| Compound | Symmetry | Functional | n∞ | High-frequency dielectric constant | Refractive index at 589 nm | Birefringence Δn at long wavelengths | Double refraction for 589 nm light | Direct absorption onset at α = 1 μm⁻¹ [eV] |
|---|---|---|---|---|---|---|---|---|
| cadmium zinc selenide (CdZn₄Se₅) | P3m1 | r2SCAN shifted to the HSE06 gap | 2.46 | 6.07 | 2.68 | 0.038 | 0.060 | 2.01 |